Simulation summary

## Zr3GeO8 (001) on a ferroelectric orthorhombic hafnium oxide (100) substrate
r²SCAN+rVV10 with HSE06 band edges results
valence offset (film less substrate): -0.21 eV
conduction offset (film less substrate): -0.54 eV

## KInTe2 (211) on a disilicon dinitride oxide (100) substrate
r²SCAN+rVV10 with HSE06 band edges results
valence offset (film less substrate): 2.46 eV
conduction offset (film less substrate): -2.58 eV

## AlInAs2 (100) [zincblende (110)] on an arsenic triselenide (010) substrate
r²SCAN+rVV10 with HSE06 band edges results
valence offset (film less substrate): 0.34 eV
conduction offset (film less substrate): -0.23 eV

## NdSF (001) on a RbNdSe2 (10-11) substrate
r²SCAN+rVV10 with HSE06 band edges results
remark: 4f levels left out
valence offset (film less substrate): -0.69 eV
conduction offset (film less substrate): -1.14 eV

## barium disilicate (100) on a tungsten diselenide (0001) substrate
r²SCAN+rVV10 with HSE06 band edges results
valence offset (film less substrate): -0.91 eV
conduction offset (film less substrate): 4.36 eV

## calcium selenide (100) on a silver sulfate (001) substrate
r²SCAN+rVV10 with HSE06 band edges results
valence offset (film less substrate): 0.71 eV
conduction offset (film less substrate): 0.39 eV

## Hf2N2S (0001) on a boron phosphide (110) substrate
r²SCAN+rVV10 with HSE06 band edges results
valence offset (film less substrate): -1.10 eV
conduction offset (film less substrate): -1.30 eV

## InGaP2 (100) [zincblende (110)] on an indium phosphide (110) substrate
HSE results
remark: not checked against measurements
valence offset (film less substrate): -0.02 eV
conduction offset (film less substrate): 0.38 eV

## monoclinic gallium oxide (100) on a silicon disulfide (100) substrate
r²SCAN+rVV10 with HSE06 band edges results
valence offset (film less substrate): -0.75 eV
conduction offset (film less substrate): -0.46 eV

## beryllium selenide (110) on a copper gallium sulfide (110) substrate
r²SCAN+rVV10 results
valence offset (film less substrate): -0.82 eV

## rubidium telluride (110) on a strontium stannate (001) substrate
r²SCAN+rVV10 with HSE06 band edges results
valence offset (film less substrate): 2.09 eV
conduction offset (film less substrate): 1.04 eV

## cubic zirconia (111) on a cubic gallium nitride (110) substrate
r²SCAN+rVV10 with HSE06 band edges results
valence offset (film less substrate): -1.35 eV
conduction offset (film less substrate): 0.64 eV
experiment: the interface of GaN with ZrO2: valence band offset 1 eV (GaN's edge is the higher, film, ZrO2 by atomic layer deposition, XPS), conduction band offset 1.2 eV (ZrO2's edge is the higher, film, ZrO2 by atomic layer deposition, XPS)

## P-4m2 Ga2AsP(100) [zincblende (110)] on Fd-3m Ge(110)
r²SCAN+rVV10 with dielectric-dependent hybrid r²SCAN band edges results
remark: not checked against measurements
valence offset (film less substrate): -0.78 eV
conduction offset (film less substrate): 0.45 eV

## zinc germanium arsenide (101) on a copper aluminum diselenide (101) substrate, lattice match 2
r²SCAN+rVV10 with HSE06 band edges results
remark: this method missed its lab check
valence offset (film less substrate): 0.62 eV
conduction offset (film less substrate): -0.66 eV

## GST124 (0001) on a hexagonal molybdenum disulfide (0001) substrate
r²SCAN+rVV10 with HSE06 band edges results
valence offset (film less substrate): 1.00 eV

## cubic lead titanate (110) on a cubic lanthanum oxide (110) substrate
r²SCAN+rVV10 with HSE06 band edges results
valence offset (film less substrate): 0.44 eV
conduction offset (film less substrate): -1.77 eV

## copper aluminum ditelluride (110) on a cadmium tin phosphide (110) substrate, lattice match 3
r²SCAN+rVV10 results
remark: this method missed its lab check
valence offset (film less substrate): 0.48 eV
conduction offset (film less substrate): 1.21 eV

## NdSF (001) on a magnesium oxide (100) substrate
r²SCAN+rVV10 with HSE06 band edges results
remark: 4f levels left out
valence offset (film less substrate): -0.34 eV
conduction offset (film less substrate): -4.97 eV

## Si2CN4 (100) on a Ca4As2O (001) substrate
r²SCAN+rVV10 with HSE06 band edges results
valence offset (film less substrate): -2.07 eV
conduction offset (film less substrate): 1.84 eV

## barium tungstate (001) on an aluminum phosphide (110) substrate
r²SCAN+rVV10 with HSE06 band edges results
valence offset (film less substrate): -3.64 eV
conduction offset (film less substrate): 0.31 eV

## I4/m XeIF7(112) on F-43m InAs(110)
r²SCAN+rVV10 with HSE06 band edges results
valence offset (film less substrate): -2.90 eV
conduction offset (film less substrate): 1.50 eV

## titanium cobalt antimonide (100) on a Sr2In2O5 (100) substrate
r²SCAN+rVV10 with HSE06 band edges results
valence offset (film less substrate): 1.12 eV
conduction offset (film less substrate): 0.22 eV

## silicon (110) on an InGaP2 (112) [zincblende (110)] substrate, lattice match 2
r²SCAN+rVV10 with HSE06 band edges results
remark: not checked against measurements
valence offset (film less substrate): 0.05 eV
conduction offset (film less substrate): -0.62 eV

## P-4m2 Si3Ge(112) [diamond structure (110)] on P-4m2 Ga2AsP(100) [zincblende (110)], fit 2
r²SCAN+rVV10 with HSE06 band edges results
remark: not checked against measurements
valence offset (film less substrate): 0.25 eV
conduction offset (film less substrate): -0.69 eV

## Ge2ON2 (110) on a BiGaO3 (001) substrate
r²SCAN+rVV10 with HSE06 band edges results
valence offset (film less substrate): -0.19 eV
conduction offset (film less substrate): 1.32 eV

## InGaAs2 (100) [zincblende (110)] on an indium phosphide (110) substrate
r²SCAN+rVV10 results
remark: not checked against measurements
valence offset (film less substrate): 0.44 eV
conduction offset (film less substrate): -0.38 eV

## gallium antimonide (110) on a tin dioxide (110) substrate
r²SCAN+rVV10 with HSE06 band edges results
valence offset (film less substrate): 3.07 eV
conduction offset (film less substrate): 0.83 eV

## magnesium orthosilicate (101) on an YCuO2 (11-20) substrate
r²SCAN+rVV10 with HSE06 band edges results
valence offset (film less substrate): -1.95 eV
conduction offset (film less substrate): 0.90 eV

## F-43m BAs(100) on F-43m BeS(100), fit 3
r²SCAN+rVV10 with HSE06 band edges results
remark: this method missed its lab check
valence offset (film less substrate): 2.98 eV
conduction offset (film less substrate): 0.66 eV

## aluminum fluoride (11-20) on a tetragonal barium titanate (110) substrate
r²SCAN+rVV10 with HSE06 band edges results
valence offset (film less substrate): -3.68 eV
conduction offset (film less substrate): 3.78 eV

## rubidium pentasulfide (001) on an yttrium orthosilicate (10-1) substrate
r²SCAN+rVV10 with HSE06 band edges results
valence offset (film less substrate): 2.24 eV
conduction offset (film less substrate): -1.56 eV

## scandium tantalate (010) on a Na2PtO2 (011) substrate
r²SCAN+rVV10 with HSE06 band edges results
valence offset (film less substrate): -2.19 eV
conduction offset (film less substrate): 0.42 eV